| compound | symmetry | system | method | remark | result | expt. |
|---|---|---|---|---|---|---|
| Bi₃Co₄Zr₄Sb | P4̄3m, #215 | - | DFT-PBE | - | mass density 9.442 g cm⁻³; average distance from each atom to its closest neighbor 2.668 Å; a-axis lattice constant 6.191 Å; mean Bi–neighbor distance (4 nearest neighbors) 2.694 Å; mean Sb–neighbor distance (4 nearest neighbors) 2.643 Å | - |
| Ni | Fm-3m | - | RPBE | - | net magnetization 0.65 μ_B/atom | saturation moment per atom = 0.62 μB (0 K) |
| SiC | P63/mmc | (10-10) surface, 12.4 Å film | DFT-PBEsol | doubtful: it includes the strain energy of another functional's geometry | surface energy per unit area 3.28 J m-2 | SiC (hexagonal, P63mc): mean surface energy = 3 J/m² |
| Zn₂Cd₂SSe₃ | Pm, #6 | - | HSE06@PBE | - | theoretical largest E_g near the Fermi energy 1.802 eV; theoretical HOMO-LUMO energy gap ΔE_HL 1.802 eV | - |
| W₂CaBaO₈ | I4̄, #82 | - | DFT-r2SCAN | - | a-axis lattice constant 5.469 Å; unit cell dimension c 11.99 Å | - |
| hexagonal MnNiGe | P63/mmc | (11-20) surface, 4.1 Å film | DFT-PBE | - | average distance from each atom to its closest neighbor 2.517 Å; height difference between the highest and lowest nuclei in the film 2.475 Å; shortest nearest-neighbor distance 2.507 Å | - |
| MgAgSb | I-4m2 | neutral H interstitial, under +1.2% of biaxial strain in the (001) plane, 24-atom cell, from the pure elements | DFT (LDA) | doubtful: it includes the strain energy of another functional's geometry | ΔE_f 0.88 eV | - |
| Ti2BC | P21/m | (100) surface, 13.1 Å film | DFT-PBEsol | - | surface energy per unit area 1.84 J m-2 | - |